When a neutral Cu vacancy in YCu4Ga8 (C2/m) (26-atom cell, from the pure elements) is calculated with PBEsol, the formation energy E_f is 0.27 eV.

We ran PBEsol on a neutral lanthanum vacancy (site 1 of 2) in La8Sb5Te (#82) (28-atom cell, from the pure elements) and found that its formation energy E_f is 1.89 eV.

We ran r2SCAN on Ta substituting for Hf in K2HfPoO6 (Fm-3m) (1 in 4) (remark: doubtful) and found that its substitution energy is 0.62 eV.

We ran HSE06 on gallium on the cobalt site (next to 4 Al and 4 Hf) in Al2Co3Hf (#164) (1 in 18) and found that its average DOS within approximately ±0.4 eV of the Fermi level is 0.268 states/eV per atom, its DOS spin polarization near E_F is 4.24 %, its cell spin magnetic moment is 12.33 Bohr magnetons and its maximum site-projected spin moment is 1.325 Bohr magnetons.

We ran B3PW91 on a neutral In-on-As antisite (site 5 of 5) in In6NAs5 (P3m1) (36-atom cell) (remark: doubtful) and found that its calculated max. energy gap near E_F is 0.277 eV and its calculated electronic gap between occupied and empty levels is 0.277 eV.

We ran r2SCAN on a neutral Ge vacancy in Fe3GaGe2 (P6/mmm) (36-atom cell) and found that its average DOS within approximately ±0.4 eV of the Fermi level is 0.470 states/eV per atom, its DOS spin polarization near E_F is -25.46 %, its cell spin magnetic moment is 37.51 Bohr magnetons and its maximum site-projected spin moment is 2.443 Bohr magnetons.

We ran r2SCAN+rVV10 on the (100) face of ordered Ta0.5Nb1.5C (#31) (9.2 Å film) and found that its WF is 3.47 eV.

When the (010) face of CoFe4 (#69) (4.0 Å film) is calculated with HSE06 (remark: doubtful), the DOS spin polarization near E_F is -56.25 %.